amorphous InGaZnO4 quenched at 3 K/ps, O atom (bonded to 2 Ga and 1 Zn; 3.96 Å from the defect) at interstitial H (charge -1; as H on metal; nearest metals In at 1.8 Å, Ga at 2.1 Å, Ga at 2.6 Å, Ga at 2.8 Å and Ga at 2.8 Å) by HSE06 on r²SCAN geometries (remark: such values missed their lab check; a learned potential made the glass; usually not the lowest form at this charge; includes a lasting rearrangement of the glass) -> C_Q(¹⁷O) 4.84 MHz